| crystal | case | method | remark | O 1s binding energy (referenced to the vacuum level of the adsorbate-free surface, calibrated to one measured line) [eV] | EB(O 1s) − EB(substrate O 1s) [eV] |
|---|---|---|---|---|---|
| α-cristobalite SiO2(101) with OSiMe3 and OH coverages of 2.4 and 2.4 nm⁻² | O atom (in a molecule with no bond to the surface; bonded to H and C; accepting an H bond from O, donating an H bond to O) of intact adsorbed MeOH, surface coverage 0.61 nm⁻² | HSE06 ΔSCF on r2SCAN+rVV10 geometries | its lab check passed, but had no case like this; one of several forms of this termination | 537.80 | 0.57 |
| pristine α-Al2O3(0001) | surface O atom (bonded to 3 Al, and to Hf of the adsorbate; 0.1 Å below the adsorbate-free surface's top heavy atom; one of 3 alike) beside the adsorbed product of the step Hf(NEtMe)4 → Hf(NEtMe)3* + NEtMe*, surface coverage 0.73 nm⁻² | HSE06 ΔSCF on r2SCAN+rVV10 geometries | its lab check passed, but had no case like this; the product may have lower forms | 535.68 | 0.44 |
| HfO2(-111) (monoclinic, hydroxylated, 2.3 terminal OH nm⁻² + 2.3 bridging OH nm⁻²) | surface O atom (bonded to H, O and Hf; donating an H bond to F; 0.1 Å below the adsorbate-free surface's top heavy atom) beside reacted F2 (split into 2 × F (on Hf)), surface coverage 0.76 nm⁻² | HSE06 ΔSCF on r2SCAN+rVV10 geometries | its lab check passed, but had no case like this; other products may be lower; less sure, as electrons probably drifted into a level that the hole pulls down | 539.08 | 3.89 |